Calculated properties

Formula, Space group, Method, Enthalpy of formation [eV atom⁻¹]
HgMgTe2, P3m1, HSE06, -0.7
Li5NbO5, C2/m, PBEsol, -2.3
TiIrRuAl6, P4mm, r²SCAN, -0.5
La2Ag2SiGa, P3m1, PBEsol, -0.5